Computed values

At the r2SCAN+rVV10 level, Mg3NF3(100) [Pm-3m]/MoTe2(0001) [P63/mmc] shows a work of separation per unit area of 0.414 J/m², a shortest interfacial contact distance of 3.25 Å and a dipole-induced potential shift at the interface of -0.222 eV.

According to HSE06 with spin-orbit coupling where it matters, at 300 K, tetragonal B2AsP (I-42d, No. 122) has a valence-band DOS effective mass md* from HSE06 of 0.61 m_0.

According to r2SCAN+rVV10, Al(111) deposited on rock salt-structured LiF(110) (remark: this method failed a lab check: a work of adhesion's change between two substrates) has an interface separation energy of 0.410 J/m², an interfacial work of adhesion (bounded above by 2γ of the metal) of 0.414 J/m² and a wetting angle of 127 deg.

According to r2SCAN+rVV10, W(110) [Im-3m]/As2O5(110) [P212121] has a shortest interfacial contact distance of 2.03 Å and a dipole-induced potential shift at the interface of -0.138 eV.

According to r2SCAN+rVV10, V2B3(010) [Cmcm]/Ba2HfS4(001) [I4/mmm] has a shortest interfacial contact distance of 2.51 Å and a dipole-induced potential shift at the interface of 0.974 eV.

According to r2SCAN+rVV10, Ag(100) [Fm-3m]/AgInO2(01-12) [R-3m] has a shortest interfacial contact distance of 2.27 Å and a dipole-induced potential shift at the interface of -0.381 eV.

According to r2SCAN+rVV10, CsPbF3(100) [Pm-3m]/Ca2ZnN2(001) [I4/mmm] has a work of separation per unit area of 1.18 J/m², a shortest interfacial contact distance of 2.21 Å and a dipole-induced potential shift at the interface of 1.22 eV.

According to r2SCAN+rVV10, Fm-3m Cu(100) on Pcca BiGaO3(100) has a shortest interfacial contact distance of 1.92 Å and a dipole-induced potential shift at the interface of 0.641 eV.